Within ωB97X-D3(BJ), gaseous Cr(CO)4(PF3) (name: tetracarbonyl(trifluorophosphine)chromium) is found to have a Hirshfeld charge on the Cr atom of 0.22 e, a least positive Hirshfeld charge on one carbonyl ligand of -0.11 e, a most positive Hirshfeld charge on one carbonyl ligand of -0.04 e and a Hirshfeld charge on the trifluorophosphine ligand of 0.01 e. gaseous Cr(OAc)3⁻ (quintet, anion of: tris(acetato)chromium) was studied in ωB97X-D3(BJ), where its Hirshfeld charge on the Cr atom equals 0.51 e, its least positive Hirshfeld charge on one acetato ligand equals -0.54 e, its most positive Hirshfeld charge on one acetato ligand equals -0.44 e, its Hirshfeld spin population on the Cr atom equals 3.73 and its Hirshfeld spin population on each acetato ligand equals 0.09.